Computed values

formula, system, functional, remark, "log10(D [cm²/s]) (q = +1, T = 100 °C)", "log10(D [cm²/s]) (q = +1, T = 200 °C)", "log10(D [cm²/s]) (q = +1, T = 300 °C)", "log10(D [cm²/s]) (q = +1, T = 400 °C)"
interstitial H in amorphous InGaZnO4 of low density (5.24 g/cm³), 168-atom sample no. 4, HISS + transition-state theory with r²SCAN prefactors, "a learned potential made the glass; the activation energy is too high, to judge by measurements; the highest saddle's energy is only estimated", -20.6, -16.9, -14.4, -12.7